[DFT (r2SCAN)] (10-10) β-silicon nitride surface: surface energy = 2.6 J/m2; vs observed: Si3N4 (phase not stated): mean surface energy = 1.8 J/m² (clean powder surface)
[DFT (r2SCAN)] spinel zinc cobaltite: orientationally averaged coefficient of linear thermal expansion α_L at 300 K from fully quasiharmonic r²SCAN calculations = 5.0 10⁻⁶/K, absolute ratio of negative- to positive-Grüneisen mode contributions to thermal expansion at 300 K, calculated with r²SCAN = 1 %
[r²SCAN+rVV10] TlTbTe2 (space group No. 166): compression modulus = 36 GPa
[DFT (r2SCAN)] (10-10) ScRuP surface (space group No. 189): vacuum work function = 3.6 eV
[hybrid DFT (HSE06)] Cs2CdSnO4 (space group No. 82): calculated energy band gap = 3.4 eV
[DFT (r2SCAN)] Ba8CoNb7O28 (space group No. 8): elastic shear modulus = 12 GPa, modulus of elasticity = 34 GPa
[hybrid DFT (HSE06)] Na3TlBr6 (space group No. 14): calculated energy band gap = 2.7 eV
[r²SCAN+rVV10] (110) Ti3Cd3O surface (space group No. 227): surface energy = 1.3 J/m2